aqueous [Mn(C2H5O7P2)(H2O)4]⁻, octahedral, sextet, ligand bound by 2 phosphoryl O, protonated at alcohol O and phosphoryl O; ligand, in any protonation state: 1-hydroxyethane-1,1-diphosphonate by B3LYP-D4/C-PCM with no outer waters => shortest Mn–O(phosphoryl) bond length 2.115 Å, d_max(Mn–O_phosphoryl) 2.181 Å, shortest manganese–water bond length 2.233 Å, greatest manganese–oxygen bond length to an aqua ligand 2.269 Å